Computed values

the Al(CH₃) + H₃Si–SnH₃ insertion reaction was studied in MP2 (PySCF), where its insertion barrier equals 43.67 kJ/mol, its reaction energy equals -130.35 kJ/mol and its singlet-triplet gap of the attacker equals 186.20 kJ/mol.

Within OrbMol (a learned potential, on PBE0 structures), the Ga(OH) + H₃C–SiH₃ insertion reaction is found to have an insertion barrier of 211.46 kJ/mol, a reaction energy of -2.49 kJ/mol and a singlet-triplet gap of the attacker of 137.86 kJ/mol.

the CCl(OH) + H₃Si–SiH₃ insertion reaction was studied in OrbMol (a learned potential, on PBE0 structures), where its insertion barrier equals 36.49 kJ/mol, its reaction energy equals -217.04 kJ/mol and its singlet-triplet gap of the attacker equals 171.55 kJ/mol.

Within CCSD(T) at the basis limit, the CH(SH) + H₃Si–SiH₃ insertion reaction is found to have an insertion barrier of 13.34 kJ/mol, a reaction energy of -318.98 kJ/mol and a singlet-triplet gap of the attacker of 84.16 kJ/mol.

the SiHF + H₃Si–SH insertion reaction was studied in MP2 (PySCF), where its insertion barrier equals -5.61 kJ/mol and its reaction energy equals -205.21 kJ/mol.

Within OrbMol (a learned potential, on PBE0 structures), the CClBr + H₃C–SnH₃ insertion reaction is found to have an insertion barrier of 34.73 kJ/mol, a reaction energy of -295.54 kJ/mol and a singlet-triplet gap of the attacker of 76.16 kJ/mol.

the BCl + H₃C–SiH₃ insertion reaction was studied in MP2 (Psi4), where its insertion barrier equals 87.23 kJ/mol, its reaction energy equals -259.09 kJ/mol and its singlet-triplet gap of the attacker equals 217.95 kJ/mol.

the GeH(NH₂) + H₃C–SiH₃ insertion reaction was studied in ωB97M-V (PySCF, def2-TZVPD, basis: jun-cc-pV(T+d)Z), where its insertion barrier equals 148.34 kJ/mol and its reaction energy equals -55.92 kJ/mol.

Within CCSD(T) (PySCF, basis: jun-cc-pV(T+d)Z), the insertion of Al(OH) into H3Si-SiH3 is found to have an insertion barrier of 146.25 kJ/mol, a reaction energy of -61.99 kJ/mol and a singlet-triplet gap of the attacker of 290.40 kJ/mol.

Within CCSD(T) (PySCF, jul-cc-pV(D+d)Z), the Al(SiH₃) + H₃Si–GeH₃ insertion reaction is found to have an insertion barrier of 53.84 kJ/mol and a singlet-triplet gap of the attacker of 137.40 kJ/mol.

the SiH(SiH₃) + H₃C–SiH₃ insertion reaction was studied in CCSD(T) at the basis limit, where its insertion barrier equals 38.93 kJ/mol, its reaction energy equals -223.09 kJ/mol and its singlet-triplet gap of the attacker equals 64.17 kJ/mol.

the SiH₂ + H₃Si–SiH₃ insertion reaction was studied in OrbMol (a learned potential, on PBE0 structures), where its insertion barrier equals 3.31 kJ/mol, its reaction energy equals -220.10 kJ/mol and its singlet-triplet gap of the attacker equals 95.86 kJ/mol.

the insertion of GeH2 into H3Si-GeH3 was studied in CCSD(T) at the basis limit, where its insertion barrier equals 11.43 kJ/mol, its reaction energy equals -182.35 kJ/mol and its singlet-triplet gap of the attacker equals 112.28 kJ/mol.

Within CCSD(T) (PySCF, jul-cc-pV(D+d)Z), the SiHCl + H₃Si–SiH₃ insertion reaction is found to have an insertion barrier of 37.21 kJ/mol, a reaction energy of -170.14 kJ/mol and a singlet-triplet gap of the attacker of 139.27 kJ/mol.

Within ωB97M-V (PySCF, def2-TZVPD, basis: jun-cc-pV(Q+d)Z), the Al(CH₃) + H₃Si–SiH₃ insertion reaction is found to have an insertion barrier of 91.02 kJ/mol, a reaction energy of -99.48 kJ/mol and a singlet-triplet gap of the attacker of 221.31 kJ/mol.

Within MP2 (PySCF), the Al(NH₂) + H₃C–SiH₃ insertion reaction is found to have an insertion barrier of 150.81 kJ/mol and a reaction energy of -97.65 kJ/mol.